Within optB88-vdW//r2SCAN+rVV10, the reaction SiMe3Cl → C3H8ClSi* + H* (by C-H scission; SiMe3Cl = chlorotrimethylsilane) on bare Ru(0001) (1.01 nm² cell) (remark: not checked against measurements) is found to have an annealed-surface reaction energy, separated reactants to adsorbed products of -1.10 eV.
Within r2SCAN+rVV10, the etch step *MoO2F + *F → MoO2F2(g) (the Mo is an adatom, and takes F from the terrace) on (110) surface of molybdenum carrying 8.0 F per nm² on the terrace (cell area 1.12 nm²) (remark: not checked against measurements) is found to have an overall reaction energy to the desorbed products of 4.24 eV, a ΔE_rxn (to adsorbed products) of 0.62 eV, an energy of the desorbed gaseous product relative to its adsorbed state of 3.61 eV, a reaction energy to the adsorbed product in its most stable configuration found of 0.28 eV and a negative of the adsorption energy of the gaseous product in its most stable adsorbed form found of 3.95 eV.
The reaction Ru(tmm)(CO)3 → Ru(tmm)(CO)2* + CO (Ru(tmm)(CO)3 = tricarbonyl(trimethylenemethane)ruthenium) at a full inhibitor layer of methanesulfonic acid (bound by MeSO3H + NH2* → CH3SO3* + NH3; 3.4 per nm²), less one molecule per cell, on a-Si3N4 with an areal density of 4.3 per nm² for NH2 and 4.3 per nm² for NH (supercell area of 1.16 nm²) was studied in ωB97M-V//r2SCAN+rVV10 (remark: not checked against measurements; its edge-sharing tetrahedra may be unusually reactive; one patch of a glass that a learned potential made; the slab has a lower form), where its E(adsorbed products) − E(separated reactants) equals 0.20 eV and its reaction energy between isolated reactants and isolated products equals 0.39 eV.
The reaction GeH4 → GeH3* + H* on H/Ge(100)-(2×1) at one H per dimer atom (supercell area of 1.28 nm²) was studied in optB88-vdW//r2SCAN+rVV10 (remark: not checked against measurements), where its E(adsorbed products) − E(separated reactants) equals -0.33 eV.
Within optB88-vdW//r2SCAN+rVV10, the reaction [C6H6N]* + Ru(tmm)(CO)3 → [C6H6N]Ru(tmm)(CO)2* + CO (Ru(tmm)(CO)3 = tricarbonyl(trimethylenemethane)ruthenium) at a full inhibitor layer of aniline (bound by aniline → C6H6N* + H*; 1.4 per nm²) on dried amorphous SiO2, with strained, exposed Si and 1.4 free OH per nm² (1.45 nm² cell) (remark: not checked against measurements; one patch of a glass that a learned potential made; the slab has a lower form) is found to have an E(adsorbed products) − E(separated reactants) of 0.57 eV and a reaction energy between isolated reactants and isolated products of 0.84 eV.
The reaction aniline → NHPh* + H* (by N-H scission) on bare Rh(111) (0.99 nm² cell) was studied in optB88-vdW//r2SCAN+rVV10 (remark: not checked against measurements; its electronic state is in doubt; r2SCAN+rVV10's magnetism here may be an artefact), where its annealed-surface reaction energy, separated reactants to adsorbed products equals -2.24 eV.
Within r2SCAN+rVV10//rev-vdW-DF2, AlF* -> Al* + F* on Al/Rh-terminated RhAl (110) (remark: this method puts whole depositions too far uphill) is found to have a Δ_rE for separately adsorbed species of 1.53 eV.
O2(a) → 2 O(a), CoSi(100), Co/Si termination was studied in r2SCAN+rVV10//rev-vdW-DF2 (remark: not checked against measurements; the slab's lower magnetic state isn't used), where its Δ_rE for separately adsorbed species equals -3.60 eV.
The reaction Ta(NMe2)5 → C10H29N5Ta* + H* (by C-H scission; Ta(NMe2)5 = pentakis(dimethylamido)tantalum) on bare Co(0001) (0.84 nm² cell) was studied in rev-vdW-DF2//r2SCAN+rVV10 (remark: not checked against measurements), where its annealed-surface reaction energy, separated reactants to adsorbed products equals -1.42 eV.
Within HSE06-D3(BJ)//r2SCAN+rVV10, the reaction Mo(CO)6 → Mo(CO)5* + CO at a full inhibitor layer of (dimethylamino)dimethyl(octyl)silane (bound by SiMe2(nOct)(NMe2) + H* → SiC10H23* + C2H7N; 2.7 per nm²), less one molecule per cell, on amorphous Al2O3 with 7.2 OH per 100 Å² of surface (supercell area of 1.11 nm²) (remark: not checked against measurements; one patch of a glass that a learned potential made; the slab has a lower form) is found to have an E(adsorbed products) − E(separated reactants) of 0.57 eV.
The etch step *AlBr + *Br → AlBr2(g) (the Al is an adatom, and takes Br from the terrace) on RuAl(110) with 4.0 bromine atoms per square nanometre on the terrace (cell area 1.00 nm²) was studied in rev-vdW-DF2//r2SCAN+rVV10 (remark: not checked against measurements; its electronic state is in doubt; other bonds change too; r2SCAN+rVV10's magnetism here may be an artefact), where its ΔE_rxn (to adsorbed products) equals 0.01 eV.
Within r2SCAN+rVV10, the reaction [C4H10O3P]* + MoO2Cl2 → Cl* + [C4H10O3P]MoO2Cl* at a full inhibitor layer of butylphosphonic acid (bound by BuPO3H2 → PC4H10O3* + ½ H2; 5.4 per nm²), less one molecule per cell, on bare Cu(111) slab (supercell area of 1.48 nm²) (remark: not checked against measurements; the reference layer relaxed to a lower form) is found to have an E(adsorbed products) − E(separated reactants) of -1.01 eV.
The reaction Ru(EtCp)2 → Ru(EtCp)* + EtCp* (Ru(EtCp)2 = bis(ethylcyclopentadienyl)ruthenium) on OH-covered Cu2O(100) (5.6 bridging OH per nm²), a model for native Cu oxide (supercell area of 1.43 nm²) was studied in HSE06-D3(BJ)//r2SCAN+rVV10 (remark: not checked against measurements), where its E(adsorbed products) − E(separated reactants) equals 1.94 eV.
the reaction MoO2Br* → MoOBr* + O* on Mo/N-terminated β-Mo2N(001) was studied in optB88-vdW//rev-vdW-DF2 (remark: this method puts whole depositions too far uphill), where its Δ_rE for separately adsorbed species equals 0.25 eV.
Within optB88-vdW//rev-vdW-DF2, cleavage of chlorine from surface-bound SiHCl, with SiH and Cl both staying adsorbed, on NbSi2(10-12) terminated by silicon (remark: not checked against measurements) is found to have a Δ_rE for separately adsorbed species of -0.54 eV.
Within RPBE//rev-vdW-DF2, the reaction SiCl3N(CH3)2* → N(CH3)2* + SiCl3* on Ni-terminated δ-Ni2Si(100) (axes b < a < c) (remark: not checked against measurements) is found to have a Δ_rE for separately adsorbed species of -0.45 eV.